DFT results

bare β-Si3N4(10-10), B atom (bonded to 3 Cl, and to N of the surface) of intact adsorbed BCl3, coverage 0.76 per nm² | r2SCAN ΔSCF on r2SCAN+rVV10 geometries (remark: its lab check passed, but had no case like this; at best metastable, as a reacted form is lower; a bond of the surface opens; less sure, as electrons probably drifted into a level that the hole pulls down) | B 1s core ionization energy (relative to the vacuum level of the surface with no adsorbate, calibrated using one experimental peak) 200.20 eV
OH-terminated α-cristobalite SiO$_2$(101) bearing 4.9 single Si–OH groups per square nanometer, B atom (in BCl; bonded to Cl, and to 2 O of the surface) of the adsorbed product of the step O-H* + O-BCl2* → (O)2BCl* + HCl (earlier: BCl3 binds at O-H and loses Cl as HCl), areal coverage of 0.61 per square nanometer | r2SCAN ΔSCF on r2SCAN+rVV10 geometries (remark: its lab check passed, but had no case like this; the product may have lower forms) | B 1s core ionization energy (relative to the vacuum level of the surface with no adsorbate, calibrated using one experimental peak) 199.39 eV
bare Al(111) surface, B atom (in BH2; bonded to 2 H, and to 3 Al of the surface) of the adsorbed product of the step BH3 → BH2* + H*, areal coverage of 0.91 per square nanometer | RPBE ΔSCF on r2SCAN+rVV10 geometries (remark: its lab check passed, but had no case like this; the product may have lower forms) | BE(B 1s) relative to the Fermi edge with single-line experimental calibration 187.81 eV
monoclinic HfO$_2$(-111) hydroxylated to 2.3 bridged and 2.3 terminal OH groups/nm², B atom (bonded to 3 H, and to O of the surface) of intact adsorbed BH3, areal coverage of 0.76 per square nanometer | HSE06 ΔSCF on r2SCAN+rVV10 geometries (remark: its lab check passed, but had no case like this) | B 1s core ionization energy (relative to the vacuum level of the surface with no adsorbate, calibrated using one experimental peak) 194.50 eV